Computed values

- Ge1 Se3 Sn2 Te1 in Cm: DFT-PBEsol polycrystalline longitudinal sound velocity 3.326 km/s, polycrystalline shear wave velocity 1.604 km/s, Debye temperature from elastic constants 180.7 K
- Ir2Pd2CoNi3Si4 in Fmm2: DFT-PBEsol polycrystalline longitudinal sound velocity 5.616 km/s, polycrystalline shear wave velocity 2.637 km/s, Debye temperature from elastic constants 383.6 K
- BeZn3Te2S2 in Cmm2: DFT-r2SCAN polycrystalline longitudinal sound velocity 4.745 km/s, polycrystalline shear wave velocity 2.638 km/s, Debye temperature from elastic constants 311.1 K
- Mo1 Pd1 Ti1 Zr1 in F-43m: EAM (force field) polycrystalline longitudinal sound velocity 5.197 km/s, polycrystalline shear wave velocity 2.209 km/s, Debye temperature from elastic constants 283.4 K
- Au1 Ti1 Tl1 in F-43m: DFT-PBEsol polycrystalline longitudinal sound velocity 3.681 km/s, polycrystalline shear wave velocity 1.734 km/s, Debye temperature from elastic constants 210.6 K
- Ga1 In3 Pd1 Sr1 in Cm: DFT-PBEsol polycrystalline longitudinal sound velocity 3.610 km/s, polycrystalline shear wave velocity 1.926 km/s, Debye temperature from elastic constants 226.0 K
- Ba3Pd4Zn4 in I-43m: MACE-MPA-0 (machine-learned potential) polycrystalline longitudinal sound velocity 3.213 km/s, polycrystalline shear wave velocity 1.601 km/s, Debye temperature from elastic constants 184.6 K
- Co1 Ir2 Ru1 in P4/mmm: DFT-PBEsol polycrystalline longitudinal sound velocity 5.923 km/s, polycrystalline shear wave velocity 3.490 km/s, Debye temperature from elastic constants 490.0 K